Simulation summary

| Compound | Space group | System | Method | Interatomic distance of the W-W neighbours stretched most by the load at 0% strain in shear [Å] | Interatomic distance of the W-W neighbours stretched most by the load at 1.4% strain in shear [Å] | Interatomic distance of the W-W neighbours stretched most by the load at 3.5% strain in shear [Å] | Interatomic distance of the W-W neighbours stretched most by the load at 7% strain in shear [Å] | Interatomic distance of the W-W neighbours stretched most by the load at 10.5% strain in shear [Å] | Interatomic distance of the W-W neighbours stretched most by the load at 14% strain in shear [Å] |
|---|---|---|---|---|---|---|---|---|---|
| wolfram | Im-3m | under a constant hydrostatic pressure of 4 GPa, in shear on (112) along [-1-11], other stresses relaxed, stress and strain counted from the hydrostatic state | DFT (r2SCAN) | 3.154 | 3.174 | 3.206 | 3.262 | 3.322 | 3.383 |